| formula | case | functional | remark | result |
|---|---|---|---|---|
| CH-substituted 1T-HfSe2 single layer, CH on the Se sublattice, free-standing | - | dielectric-dependent range-separated hybrid r2SCAN | - | most stable charge with Fermi level in mid gap -1 e; highest stable charge 1 e; lowest stable charge -1 e |
| Hf0.5Zr0.5O2/SiO2 on Si(001) | O atom (bonded to 1 Si at 1.61 Å and 1 Zr at 1.97 Å with an angle of 125°; 5.1 Å from the defect's centre; 2.2 Å into the amorphous SiO2 from the SiO2/Hf0.5Zr0.5O2 interface nearest the channel's lower face) at interstitial H (charge -1; 1.8 Å into the amorphous SiO2 from the SiO2/Hf0.5Zr0.5O2 interface nearest the channel's lower face) in a stack | PBEsol ΔSCF on HSE06 geometries | atoms' shifts narrowly missed their lab check; one small model of the interface | core-level O 1s binding-energy shift (relative to the same atom without the defect) -0.31 eV; initial-state part of the O 1s shift (relative to the same atom without the defect) -0.36 eV; final-state (screening) part of the O 1s shift (relative to the same atom without the defect) 0.05 eV |
| Ge (Fd-3m) doped with 1.56 at.% substitutional O (6.8×10²⁰ cm⁻³) | periodic array of neutral dopants, at the undoped r2SCAN lattice, site symmetry mm2, no spin-orbit coupling, conduction band edge taken at L | HSE06 on r2SCAN geometries | not checked against measurements; the band edge that is followed isn't the host's outermost in this method | calculated band gap of the undoped host 0.734 eV |
| elemental silicon (Si) | substitutional In neighboring Li in an interstitial position (In_{Si}–Li_{i}), charge state 0, C_3v symmetry | RPBE at r2SCAN's lattice | - | mean distance from Li to 3 Si neighbours (for the defect's Li, 64-site cell, one k-point) 2.485 Å |
| gaseous WO2(NEt2)2 | name: bis(diethylamido)dioxotungsten | B2GP-PLYP-D3(BJ)//ωB97X-D3(BJ) | not checked against measurements; spin-contaminated | vertical ionization energy 8.10 eV |
| hafnon (hafnium(IV) silicate) | Br_{i} migration, path: the lowest for long-range travel along one line, charge +1 | DFT (PBEsol) | a rival form or path lies close; not checked against measurements | lowest principal value of the saddle's elastic dipole less the ground state's orientation average (positive if it expands the crystal) -6.3 eV; middle principal value of the saddle's elastic dipole less the ground state's orientation average (positive if it expands the crystal) 0.0 eV; highest principal value of the saddle's elastic dipole less the ground state's orientation average (positive if it expands the crystal) 18.2 eV |
| Ru occupying a Ni site at the coincidence-site-lattice Σ7 (321)[-111] symmetric tilt boundary in CsCl-type NiAl | solute swapped for a Ni atom 3.5 Å from the plane of the boundary, one per 0.92 nm² of boundary area | r2SCAN meta-GGA | not checked against measurements | segregation energy from a substitutional site in bulk NiAl (negative if bound) -0.03 eV |
| the reaction C2H6* → C2H5* + H* on Mo/Si-terminated tetragonal MoSi2(110) | - | harmonic transition-state theory on RPBE//rev-vdW-DF2 | the reactant is unbound in this method, so this means little | log10 of the forward rate constant in s⁻¹ (200 °C) 1.3; log10 of the forward rate constant in s⁻¹ (300 °C) 3.2; log10 of the forward rate constant in s⁻¹ (400 °C) 4.5 |